First-principles data

Al$_3$As$_4$Ga$_5$P$_3$Sb (Pm) by r²SCAN => ΔE$_f$ -0.48 eV per atom
AsGa$_4$N$_2$Sb (Pmm2) by HSE => ΔE$_f$ 0.00 eV per atom
L12-ordered Au$_3$Cu, +2% (110) biaxial strain by HISS => ΔE vs. the undeformed cell 6.200 meV per atom, mean biaxial stress (tension positive) 3.613 GPa
AuBi$_3$Cu$_2$Sr$_6$ (Immm) by r²SCAN (remark: without LO-TO splitting) => highest phonon wavenumber at q = 0 (without LO–TO splitting) 129 1/cm
CsZn2BO3Cl2 (R32), -1.5% biaxial strain in the (0001) plane, other dimensions held by HSE => calculated electronic band gap 5.57 eV
IrSi (P4/nmm) by r²SCAN => frequency of the lowest Γ-point optical mode (negative values denote imaginary frequencies) 88.35 1/cm
Al$_2$Hg$_2$Sr (Fmmm) by HSE => V/N 23.6 Å^3/atom
AgRbS (P6$_3$/mmc) by HSE => ΔE$_f$ -0.72 eV per atom
ordered Ga$_{0.5}$Al$_{0.5}$Sb (R3m) by PET-OMat-S (machine-learned potential) => lattice thermal conductivity at 300 K, averaged over x, y and z 28.07 W/(m·K), κ$_L$ perpendicular to c at 300 K 28.72 W/(m·K), c-axis lattice thermal conductivity at 300 K 26.78 W/(m·K), directionally averaged lattice thermal conductivity at 300 K without isotope scattering 28.51 W/(m·K)
As$_2$Bi$_2$HgIn (Pm) by GGA-PBEsol => electronic DOS in a window of about ±0.2 eV centered on the Fermi energy 0.421 states/eV per atom, modulus of rigidity (Hill average) 13.85 GPa, VRH-averaged elastic modulus E 37.86 GPa, polycrystalline Poisson's ratio ν (Hill average) 0.367, longitudinal wave speed c$_L$ in a polycrystal 2.659 km s⁻¹, shear sound speed (polycrystalline) 1.220 km s⁻¹
IrRh (P-6m2) by AM05 => frequency of the lowest Γ-point optical mode (negative values denote imaginary frequencies) 148.9 1/cm
O$_6$SeSr$_3$ (R-3), in the Ba$_3$SeO$_6$ lattice by r2SCAN0 => calculated direct gap E$_g$,dir 4.974 eV
AlB2-type B$_2$Ta by r²SCAN => bulk resistivity at room temperature 12.0 uOhm cm; vs observed: resistivity 14 μΩ cm
Ca$_2$Cu$_3$Ga (Cm) by GGA-PBEsol => bulk resistivity at room temperature 29.7 uOhm cm
L12 TiIr3 (Pm-3m), at 2 GPa by PET-OMAD-S (machine-learned potential) => frequency of the lowest Γ-point optical mode (negative values denote imaginary frequencies) 133.1 1/cm
CuNi$_3$Ti$_4$ (Pmmm) by GGA-PBEsol => frequency of the lowest Γ-point optical mode (negative values denote imaginary frequencies) -75.17 1/cm
Cd$_6$MgSe$_3$Te$_4$ (R3m) by HSE => V/N 32.3 Å^3/atom
CuPt$_2$Zn (Pmmm) by HSE => compression modulus 191 GPa
As$_2$In$_2$K$_2$O (C2/m) by GGA-PBEsol => compression modulus 29 GPa
AlBiLiO$_6$Sc (R3), uniaxial strain ε = -3% along [1-100] by r²SCAN => frequency of the lowest Γ-point optical mode (negative values denote imaginary frequencies) 172.8 1/cm, relative permittivity ε$_r$ (electronic contribution, averaged over directions) 4.573, zero-frequency electronic refractive index (directional average) 2.139
SnGe4Se2Te3 (Cm) by PET-MAD-S 1.6 (machine-learned potential) => compression modulus 28 GPa
Hf$_3$Ir$_6$LiMg$_2$ (Immm) by PET-OMat-S (machine-learned potential) => V/N 16.0 Å^3/atom
ordered CdTe$_{0.5}$S$_{0.5}$ (P-4m2) by r²SCAN => V/N 30.0 Å^3/atom
CuGa$_2$Rh$_3$ (P-3m1) by PET-OMat-S (machine-learned potential) => V/N 13.6 Å^3/atom